{"compound": "LiNiMnO4", "space_group": "Imma", "system": "double counting: following, bands: pbesol, kelvin: 600", "method": "PBEsol+DMFT at 600 K", "magnetic-ion contribution to the states at the poorer edge of that gap [%]": 0.00}
{"compound": "BaMn2Sb2", "space_group": "I4/mmm", "method": "r2SCAN+rVV10", "volume per atom [Å3/atom]": 27.7}
{"compound": "Y3BiO6", "space_group": "Ibca", "method": "r2SCAN+rVV10", "E_form [eV/atom]": -3.24}
{"compound": "Ni2WO5", "space_group": "P-1", "method": "r2SCAN+U", "largest local moment [μB]": 1.70, "saturation magnetization [T]": 0.00, "energy advantage of parallel spin alignment over the best alternative arrangement [meV per magnetic atom]": -12}
{"compound": "NbGe6", "space_group": "P-1", "method": "r²SCAN", "magnetic moment [Bohr magnetons per atom]": 0.00}
{"compound": "Zn3RuO5", "space_group": "P63/mmc", "method": "r²SCAN", "E_form [eV/atom]": -1.29}
{"compound": "WZn3As4", "space_group": "P-1", "method": "r2SCAN+rVV10", "ρ_calc [g/cm^3]": 7.64, "energy relative to competing phases [meV per atom]": 110, "cohesive energy Ec [eV/atom]": 3.28, "density of states at the Fermi energy [per eV per atom]": 0.19}
{"compound": "Co2ZnSi", "space_group": "P-6m2", "system": "double counting: fixed, bands: pbesol, kelvin: 600", "method": "PBEsol+DMFT at 600 K with a fixed double counting, paramagnetic", "DMFT bandgap Eg in the PM phase [eV]": 0.0, "DFT+DMFT mass enhancement factor": 1.70, "Sommerfeld parameter γ per f.u. in dynamical mean-field theory (DMFT) [mJ/(mol K²)]": 17.8, "long-time μ_loc (DMFT) [μB]": 0.30, "largest instantaneous local magnetic moment along one axis from DMFT [μB]": 1.38}
{"compound": "Fe2HfSe4", "space_group": "P-3m1", "method": "r2SCAN+rVV10", "ρ_calc [g/cm^3]": 6.24, "energy relative to competing phases [meV per atom]": 22, "cohesive energy Ec [eV/atom]": 4.76, "density of states at the Fermi energy [per eV per atom]": 0.08}
{"compound": "Fe5Co3", "space_group": "Im-3m", "system": "double counting: fixed, bands: r2scan, kelvin: 600", "method": "r2SCAN+DMFT at 600 K with a fixed double counting", "spectral weight on magnetic ions normalised to the total at the poorer edge of the DMFT energy gap, assigned 0 if there is no gap or a broad band sets it [%]": 0.00, "DMFT lasting moment m averaged over the Fe sites [μB]": 2.11}
{"compound": "Ti3Mn3N", "space_group": "Fd-3m", "system": "double counting: fixed, bands: pbesol, kelvin: 600", "method": "PBEsol+DMFT at 600 K with a fixed double counting, paramagnetic", "DMFT bandgap Eg in the PM phase [eV]": 0.0, "DFT+DMFT mass enhancement factor": 1.90, "Sommerfeld parameter γ per f.u. in dynamical mean-field theory (DMFT) [mJ/(mol K²)]": 18.6, "largest persistent on-site moment along one axis in the paramagnetic DMFT solution [μB]": 1.03, "largest instantaneous local magnetic moment along one axis from DMFT [μB]": 2.36}
{"compound": "Cs12Pb12B12Se37", "space_group": "P1", "method": "r2SCAN+rVV10", "volume per atom [Å3/atom]": 31.6}
{"compound": "AcRhS3", "space_group": "Pnma", "method": "r2SCAN+rVV10", "volume per atom [Å3/atom]": 20.5}
{"compound": "Cr3Ni3Pd", "space_group": "Amm2", "method": "r²SCAN", "ρ_calc [g/cm^3]": 8.48, "energy relative to competing phases [meV per atom]": 35, "cohesive energy Ec [eV/atom]": 4.08, "density of states at the Fermi energy [per eV per atom]": 0.72}
{"compound": "Mn2AlO2F3", "space_group": "Cm", "method": "r2SCAN+U", "ρ_calc [g/cm^3]": 4.00, "energy relative to competing phases [meV per atom]": 50}
{"compound": "ZrNbO4", "space_group": "P-1", "method": "r2SCAN+DMFT at 600 K", "spectral weight on magnetic ions normalised to the total at the poorer edge of the DMFT energy gap, assigned 0 if there is no gap or a broad band sets it [%]": 0.00}